optB88-vdW//rev-vdW-DF2 run on NH(a) → H(a) + N(a) on the Mo(321) surface with a preadsorbed NH layer of areal density 14.4 nm⁻², cell cross-section 1.11 nm^2 (remark: the same calculation in rev-vdW-DF2 missed its lab check on clean surfaces' barriers; the layer rearranges into a higher form than its reference, and a lower one may exist; the search may have missed a lower arrangement of the layer) finished: transition-state energy relative to the adsorbed reactant = 0.93 eV, reverse barrier referenced to the products adsorbed separately = 1.45 eV, difference in gas-referenced transition-state energy between the covered and clean surfaces (covered − clean) = 0.81 eV
LAK on r²SCAN geometries run on amorphous oxide of Ga and Zn in the atomic ratio 1:1, O atom (bonded to 3 Zn at 1.89 to 1.91 Å), undefected host, quenched structure no. 3 (remark: such values missed their lab check; a learned potential made the glass) finished: C_Q(¹⁷O) = 4.77 MHz
LAK on r²SCAN geometries run on amorphous oxide of In and Zn in the atomic ratio 1:2, In atom (bonded to 5 O; 3.40 Å from the defect) at an O vacancy (charge +2; the missing O was bonded to 2 In and 2 Zn; nearest metals Zn at 2.1 Å, Zn at 2.3 Å, In at 2.4 Å, In at 2.4 Å and Zn at 2.8 Å) (remark: such values missed their lab check, which had only other elements; a learned potential made the glass; includes a lasting rearrangement of the glass) finished: nuclear quadrupole interaction constant C_Q(¹¹⁵In) = 137 MHz
HSE06 run on baddeleyite-type HfO2, Fe_i, spin magnetic moments of 3 and 2 μB in charge states +1 and 0, respectively (remark: a lower electronic state was found; the carrier changes its orbital on the way; a real capture probably passes through an excited state; one vibration describes it poorly; from an extrapolated curve; such barriers missed their lab check, and real ones can be far lower) finished: classical barrier for electron capture at charge state +1 (configuration-coordinate diagram) = 0.04 eV
LDA run on antipolar orthorhombic (Pbca) HfO2 with Al on 6.25% of the cation sites and V on 6.25% of the cation sites, stress-free, one quasi-random Hf28Al2V2O64 cell (remark: not checked against measurements) finished: shortest axis of the pseudocubic unit cell = 4.900 Å, intermediate-length cell edge in the pseudocubic setting = 4.971 Å, length of the longest pseudocubic cell edge = 5.131 Å
r²SCAN-D4/SMD//B3LYP-D4 run on the aqueous cleavage of the Si-O bond of SiF3-OSi(OH)3 (a cluster model of SiO2) by HF, 1 further explicit water, etchant at 1 mol/L, associative path (remark: this method missed its lab check; the change with temperature is unreliable; rough, as its top isn't a saddle) finished: log10 of the Eyring rate constant per bond (s⁻¹) at 80 °C and 1 M etchant = 6.8
PBEsol run on Mo diffusion in bulk hcp Ru (remark: the same calculation in r2SCAN missed its lab check) finished: relative energy of substitutional Mo, referenced to the most stable Mo state there = 0.00 eV, substitutional molybdenum–ruthenium vacancy pair energy relative to the most stable molybdenum state there = 3.04 eV
DD-RSH-CAM run on Ge4SeS3 [P-1, #2], Au_i, atomically ordered alloy (remark: a lower state may be missing; spin-orbit coupling matters here, and is left out; less sure for a partly filled d or f shell; this method missed its lab check) finished: transition level (+/-) above Ev = 1.10 eV, transition level (+/-) below Ec = 0.47 eV
PBE0-D3(BJ)//ωB97X-D3(BJ) run on reactant adduct in the vapor-phase ligand-exchange step HfH2(CH3O)2 + BH3 → HfH3(CH3O) + BH2OCH3, S = 0 (remark: not checked against measurements) finished: relative enthalpy ΔH at 298 K (isolated reactants taken as zero) = -234.8 kJ/mol
DD-r²SCAN run on sinoite (Si2N2O), Sc_Si, spin magnetic moments of 1 and 0 μB in charge states 0 and -1, respectively finished: acceptor level (0/-) above Ev = 1.73 eV, acceptor level (0/-) below Ec = 6.31 eV
harmonic transition-state theory on r²SCAN+rVV10//rev-vdW-DF2 run on the reaction Co(CH2CHCH2)(CO)3* → Co(CH2CHCH2)(CO)2* + CO* on Co/Si-terminated CoSi(100) precovered with 20.5 Co per nm², 1.56 nm² cell (remark: the same calculation in rev-vdW-DF2 missed its lab check on clean surfaces' barriers; the energy of spin polarization is rev-vdW-DF2's; an adsorbed state may be short-lived; it may split as it lands; the barrier may be far too high, as the top wasn't joined to the reactant; no saddle, as the path falls straight to the products; the slab's lower magnetic state isn't used; may be too fast, as any rise to the separated fragments isn't counted) finished: log10 of the forward rate constant in s⁻¹ at 200 °C = 9.0, log10 of the forward rate constant in s⁻¹ at 300 °C = 9.8, log10 of the forward rate constant in s⁻¹ at 400 °C = 10.3
PBEsol on rescaled r²SCAN geometries run on Ni2Al3 [P-3m1, #164], P trapped at a vacancy of Al, energetically preferred site on the Al sublattice (remark: not checked against measurements; includes the vacancy's move to another kind of site) finished: log10 of the vacancy concentration per host atom required to trap 50% of the P at 100 °C = -47.9, log10 of the vacancy concentration per host atom required to trap 50% of the P at 400 °C = -26.9, log10 of the vacancy concentration per host atom required to trap 50% of the P at 800 °C = -17.0